DFT results

compound  symmetry  case  theory  remark  result
Ba2CdSn2O7  I4/mmm, no. 139  at 10 GPa  r2SCAN  -  volume 13.9 Å³/atom
K2ZrTaO6  Fm-3m  +2.25% biaxial strain in the (001) plane, other dimensions held  HSEsol  -  calculated band gap 0.00 eV
HfZrAg8  C2/m  +3.6% uniaxial strain along [100], other dimensions held  r²SCAN+SOC  -  density of states within about 0.2 eV of the Fermi level 0.436 states/eV per atom
BiSbSeTe2  R3m  -  optB88-vdW  doubtful: it includes the strain energy of another functional's geometry  formation energy -0.23 eV/atom
YTiVIr2  I-4m2  -  r2SCAN  -  volume 18.5 Å³/atom
ScMnF5  C2/c, no. 15  -  r2SCAN  -  largest spin moment on one atom 4.341 μB
VSi2C3  Cmc21, no. 36  Cmc21 order with 56% unlike pairs  SevenNet-l3i5 (machine-learned potential)  -  energy relative to the Cmc21 order with 44% unlike pairs 19.10 meV/atom
Ta2Co  I4/mcm, no. 140  +2% biaxial strain in the (110) plane  PBEsol  doubtful: the average over energy may be far from the value at the Fermi level itself, and can even change the other way  density of states within about 0.2 eV of the Fermi level 0.853 states/eV per atom